Crystal, Space group, System, Functional, Remark, Result
step in which adsorbed W(C2H5)Cl5 and adsorbed H react to give adsorbed WCl5 and adsorbed C2H6 on W(110), -, -, r2SCAN+rVV10//rev-vdW-DF2, this method puts whole depositions too far uphill, "reaction energy E_rxn, non-interacting separate adsorbates -2.69 eV"
gallium nitride, -, "Sc–vacancy complex (ScGa–VGa), charge 0, spin 3/2, about Cs symmetry, nucleus: N with 3 Ga at 1.92 to 1.94 Å, with the most spin, mean of 2 alike", r2SCAN on HSE06 geometries, in a test radical the isotropic part was over 25% off the all-electron value, isotropic hyperfine parameter A_iso of ¹⁴N 19.7 MHz; axial part b of the ¹⁴N hyperfine interaction (A∥ = a_iso + 2b) 11.9 MHz
(101) surface of α-cristobalite SiO2 with 4.9 Q³ silanols/nm², -, "band of the Si-O stretch of O bonded to Hf and Si (one mode per cell) at the reacting site after the step O-H* + HfCp2Me2 → O-Hf(C5H5)2Me* + CH4, 1.6 nm² cell", PBEsol, the product may have lower forms, mean bond distance of the stretching bonds 1.611 Å
heavily cadmium-doped GaAlAs2 (P-4m2) with 12.5% gallium-site substitution (1.4×10²¹ cm⁻³), -, "ordered alloy, periodic array of neutral dopants, at the undoped r2SCAN lattice, no spin-orbit coupling", TASK on r2SCAN geometries, not checked against measurements, "VBM position above EF in the charged, jellium-compensated undoped cell with the same hole count 0.294 eV"
clean Co(0001) surface, -, "C atom (in C6H15NSi; bonded to 3 H and C; one of 4 alike) of reacted SiH3(NiPr2) (split into C6H15NSi (on Co) and 2 × H (on Co)), coverage 1.19 per nm²", PBEsol ΔSCF on r2SCAN+rVV10 geometries, "not checked against measurements; other products may be lower; the hole is probably overscreened in this small cell; a charge-transfer final state, so the main line may lie higher", C 1s binding energy shift with respect to C bound to 3 H and another C in gaseous SiH3(NiPr2) (adsorbate-free surface's work function added) -0.01 eV
iridium oxide, No. 136, "vacancy-mediated migration of Bi, on Ir's site, paired with a vacancy of Ir", PBEsol on r2SCAN geometries, not checked against measurements, impurity–vacancy binding energy (positive if attractive) 0.62 eV
"Se-doped InAlP2 (P4̅m2), 1.56% Se_P, 3.4×10²⁰ cm⁻³", -, "ordered alloy, periodic array of neutral dopants, at the undoped r2SCAN lattice, no spin-orbit coupling", LAK on r2SCAN geometries, not checked against measurements, "VBM energy of the doped crystal relative to the pristine VBM, after alignment at the host cores -0.023 eV; VBM spectral weight 98 %; selenium character of the valence band edge 0.5 %; change in CBM energy due to doping, with the host atom cores as reference -0.036 eV; Bloch character retained by the conduction band edge 93 %; Se contribution to the conduction band minimum 2.2 %"
gaseous MoCl(NCMe)⁻, -, "quintet, rearranged, anion of: (acetonitrile)chloromolybdenum", r2SCAN-D4//ωB97X-D3(BJ), "the singlet is spin-contaminated, so the true gap may differ much", spin-splitting energy E_singlet − E_quintet (no ZPE) 0.69 eV